formula	symmetry	system	functional	energy relative to the unstrained cell [meV/atom]	mean in-plane stress, positive in tension [GPa]
CaPd5	P6/mmm	+1.6% biaxial strain in the (0001) plane, other dimensions held	SevenNet-0 (machine-learned potential)	6.268	3.261
Mo4SSe7	P3m1	(0001)-plane biaxial strain: +1%, cell clamped out of plane	PET-OMat-S+D3(BJ) (machine-learned potential)	2.754	2.201
ZrTiSe4	P2/m	(100) biaxial strain, ε = +0.75%	r2SCAN+D3(BJ)	0.989	1.028
SrCaTi2O6	Cmcm	+2% biaxial strain in the (001) plane	rigid-ion Morse (force field)	7.427	4.984